Calculated properties

At the r²SCAN+rVV10 shifted to the HSE06 gap level, KAgScCl5 [C2/c] shows a refractive index at long wavelengths of 1.79, an electronic permittivity of 3.19, a refractive index at 589 nm of 1.83, a birefringence at long wavelengths of 0.049, a birefringence at 589 nm of 0.058 and a Abbe number of 27.
According to r²SCAN, ZrPtGa [P-62c] has a formation energy of -1.1 eV per atom.
At the r²SCAN level, Pd5B [Cm, no. 8] shows a states at the Fermi level per eV per atom of its element (Pd 4d) of 0.55 and a states at the Fermi level per eV per atom of its element (B 2p) of 0.17.
According to r²SCAN, YLaCa2S4 [P2/m, no. 10] has a volume of 23 Å³ per atom.
At the r²SCAN+U level, UHgK2Cl6 [R3, no. 146] shows a net magnetic moment of 0.2 μB per atom.
At the r²SCAN+rVV10 level, CdIn2Cl2F2 [C2/m] shows a mean Bader basin volume (Cd) of 14.9 Å³, a mean Bader basin volume (In) of 29.3 Å³, a mean Bader basin volume (Cl) of 29.1 Å³ and a mean Bader basin volume (F) of 13.8 Å³.
According to r²SCAN, Y4TlIn3 [P4/mmm] has a colour CIELAB (L*) of 82, a colour CIELAB (a*) of 0.00, a colour CIELAB (b*) of -2 and a colour CIELAB (C*) of 2.
According to r²SCAN, Al3PtMg [Pnma, no. 62] has a permittivity at 633 nm (ε1) of -8.3 and a permittivity at 633 nm (ε2) of 27.